Simulation summary

- VNbO4 (space group Cmmm), spins alternating (010) planes: DFT (PBEsol) net moment 0.00 μB per atom
- FeLa2O6Ti (space group No. 123): DFT (PBE) net moment 0.32 μB per atom
- F2O9Sr2V4 (space group No. 12): PBE+U net moment 0.00 μB per atom
- chromium difluoride (space group No. 14), +2.25% uniaxial strain parallel to [100]: DFT (PBEsol) net moment 1.33 μB per atom